First-principles data

1. Co2GaAs, (001) film, about 9 Å thick (on the ordered crystal's own axes), with Fe for the outermost Co: DFT (PBE) magnetization M 0.35 μ_B/atom
2. PtIr, (010) film, ca. 8 Å thick, outermost iridium exchanged for cobalt: DFT (PBE) magnetization M 0.60 μ_B/atom